Computed values

When an O atom (bonded to 2 Si at 1.60 to 1.68 Å with an angle of 137°; 1.6 Å from the defect's centre; 0.2 Å into the Si from the interface) at a Si dangling bond (backed by two Si and one O) (charge +1; 1.1 Å into the Si from the interface) in a stack of HfSiO4/Si(001) is calculated with HSE06 ΔSCF (remark: atoms' shifts narrowly missed their lab check; one small model of the interface; includes this model's interface dipole), the O 1s core-level shift with respect to the mean binding energy in the interior of a-HfSiO4 without the defect is 0.41 eV.
We ran PBEsol on r2SCAN+rVV10 geometries on a free-standing (101) film of 5 cation layers cut from tetragonal (P42/nmc) Hf0.5Zr0.5O2 (indexed on a 3.6 × 3.6 × 5.2 Å cell, Hf and Zr in alternate planes, with 4 H2O taken up on each face per 45 Å² cell) (remark: the same calculation in r2SCAN+rVV10 missed its lab check; the bare film is only metastable; it may have no barrier to the lower form; only metastable) and found that its integral adsorption energy per H2O, starting from the uncovered film (negative for exothermic uptake) is -1.095 eV.
When the reaction Ti-O + H2 → Ti-H + H-O of one molecule with one Ti-O bond in glassy SrTiO3 (at one 1.98 Å bond picked for a low transition state, with the attacked Ti bonded to 5 O, and the leaving O to 3 Ti and 1 Sr at angles of 96°, 107° and 156° to the bond) is calculated with PBE0-D3(BJ) on r2SCAN+rVV10 geometries (remark: barely checked against measurements; a learned potential made the glass; other bonds change too; probably about 0.2 eV too low, to judge by coupled cluster on molecules; the search is unsure in glasses with a metal; reducing the cations instead may be far more favourable; includes the molecule's move from another atom, where it may react more easily; the attacked bond doesn't fully break), the E_act with respect to the molecule's most favorable state next to the bond is 0.43 eV.
We ran RPBE on an ordered alloy with Ag on 1 of 16 Cu sites in Cu (space group Fm-3m) (neutral Cu15Ag cell of symmetry Im-3m) and found that its mean a-axis lattice parameter in terms of the host cell is 3.713 Å.
We ran DFT-HSE06 on a Sc–Ta defect pair (Sc_{Hf}–Ta_{Hf}) in polar orthorhombic hafnium oxide (space group Pca2_1) (charge -1, spin 1/2, about C1 symmetry, nucleus: Sc with 7 O at 2.12 to 2.34 Å, part of the defect, 3.67 Å from the atom with the most spin) (remark: the electron may be partly the host's own) and found that its N↑ − N↓ in the atom's Voronoi cell is 0.001 electrons and its d-projected spin magnetization within the atom's PAW sphere is 0.001 electrons.
We ran optB88-vdW//rev-vdW-DF2 on atomic C adsorbed on the Al/Cu-terminated (001) surface of η2-CuAl (axis setting b < c < a) (1.23 nm² cell) (remark: not checked against measurements; the surface itself rearranges; lies above a mixture of thinner and denser layers in rev-vdW-DF2) and found that its average formation energy per adsorbed species at 2.4 per square nanometre, relative to CH4 and H2 in the gas phase is 2.30 eV, its average formation energy per adsorbed species at 4.1 per square nanometre, relative to CH4 and H2 in the gas phase is 2.30 eV, its average formation energy per adsorbed species at 6.5 per square nanometre, relative to CH4 and H2 in the gas phase is 2.28 eV and its average formation energy per adsorbed species at 8.9 per square nanometre, relative to CH4 and H2 in the gas phase is 2.31 eV.
We ran HSE06 on r2SCAN geometries on an O atom (bonded to 4 Zn; 2.75 Å from the defect) at an O vacancy with one H 3.7 Å away (charge -1; as H on metal; the missing O was bonded to 1 In, 1 Ga and 2 Zn; the metals nearest to the vacant site are Zn at 1.6 Å, In at 2.0 Å, In at 2.2 Å, Zn at 2.3 Å and Ga at 3.0 Å) in amorphous phase of In-Ga-Zn-O with 4:2:3 cation stoichiometry (remark: such values missed their lab check; a learned potential made the glass; it may ionize in a larger cell; metals trap two of the electrons, and in HSE06 such forms are almost never as stable as charge +1) and found that its ¹⁷O quadrupolar coupling constant C_Q is 0.52 MHz.
We ran LC-ωPBE-D3(BJ)/SMD//B3LYP-D4 on the aqueous cleavage of the Si-C bond of SiF3-CH2SiH3 (a cluster model of SiC or SiCO) by F⁻ with NH4⁺ (3 further explicit waters, etchant at 1 mol/L, its parts already together, associative path) (remark: this method missed its lab check; the change with temperature is unreliable) and found that its log10 k (Eyring, per bond, k in s⁻¹, 80 °C, 1 M preassociated etchant) is -6.2.
We ran BEEF-vdW on rev-vdW-DF2 geometries on an ordered monolayer of the phosphonic acid C6H7O3P (R-PO(OH)2 → RPO3* + H2, R = phenyl) on bare Ir(111) surface (4.49 molecules per nm², 2 per cell) (remark: not checked against measurements; a thicker slab probably binds a little more strongly) and found that its ΔE_rxn per molecule (vs uncoated surface + gas, negative if favourable) is -0.60 eV.
We ran DFT-HSE06 on Ag at an interstitial site in tantalum(V) nitride (space group Cmcm) and found that its shortest Ag–N bond length, q = +3 is 2.07 Å and its shortest Ag–N bond length, q = +1 is 2.44 Å.
When Ga on N's site in WN (space group Pm-3m) is calculated with DFT-r2SCAN, the Bader charge on Ga is 0.98 e, the magnetic moment on the Ga atom is 0 μ_B, the relaxation volume ΔV_rel is 7.9 Å³ and the shortest gallium-nitrogen distance is 2.07 Å.
We ran LDA on PBEsol geometries on randomly placed Ga atoms on Ru sites in Ru (space group P63/mmc) (3.1 per 100 lattice sites) and found that its density of states at the Fermi level is 0.81 states/(eV atom).